When CdTi in P4/nmm, No. 129 is calculated with DFT-PBEsol, the compression modulus is 96 GPa.
When Ga3Nb2Hf3 in P6_3/mcm, No. 193 is calculated with DFT (r2SCAN), the compression modulus is 147 GPa.
We ran DFT (r2SCAN) on LaRuSiN in P4/nmm and found that its compression modulus is 159 GPa.
When Li3FeAl2O6 in C2/m is calculated with DFT (r2SCAN), the compression modulus is 147 GPa.
When NiCuO2 in C2/m, No. 12 is calculated with r2SCAN+U, the compression modulus is 178 GPa.
We ran r2SCAN+rVV10 on shandite Sn2Rh3S2 and found that its compression modulus is 125 GPa.
When orthorhombic FeErO3 is calculated with DFT (r2SCAN), the compression modulus is 199 GPa.
We ran r2SCAN+rVV10 on Sn8S7C8N8SeF8 in Cm, No. 8 and found that its compression modulus is 18 GPa.
When AuPd2Hf2 in Cmcm, No. 63 is calculated with DFT (LDA), the compression modulus is 179 GPa.
We ran r2SCAN+U on PbMg7Mo16O32 in I-42m and found that its compression modulus is 153 GPa.
We ran DFT (r2SCAN) on Al3Tb in R-3m, No. 166 and found that its compression modulus is 77 GPa.
When TaLaSi3 in P6_3/mmc, No. 194 is calculated with DFT (r2SCAN), the compression modulus is 126 GPa.